Calculated properties

compound  case  functional  remark  adsorption energy of the reactant in the initial state, negative when bound [eV]  energy of the product relative to the separated reactants [eV]
dimer-reconstructed Si(100)-(2×1) surface with each dimer atom capped by one H  etch step H2O2(g) → H2O (near the surface, with no covalent bond to it) + O (on its neighbour Si and the site's own Si), with the surface's Si-Si (the named bond) parted (the first reaction of H2O2 near the Si-Si back bond of (*Si)2(*SiH)SiF), 1.18 nm² surface cell  rev-vdW-DF2//r2SCAN+rVV10  not checked against measurements  -0.35  -4.98